First-principles data

Formula, Symmetry, Case, Functional, Result
LiBiSn₂O₆, "R3, no. 146", at p = 6 GPa, GGA-PBEsol, lattice parameter a 5.501 angstrom; lattice parameter c 13.77 angstrom; density ρ 7.585 g/cc; mean nearest-neighbour (NN) spacing 2.074 angstrom; shortest O–neighbor distance in the first coordination shell 2.015 angstrom; longest O–neighbour distance in the first coordination sphere 2.404 angstrom
ZrSi2O6, C222, -, r²SCAN, lattice parameter a 5.162 angstrom; b-axis length 9.909 angstrom; lattice parameter c 5.995 angstrom; density ρ 2.636 g/cc; mean nearest-neighbour (NN) spacing 1.652 angstrom; shortest O–neighbor distance in the first coordination shell 1.612 angstrom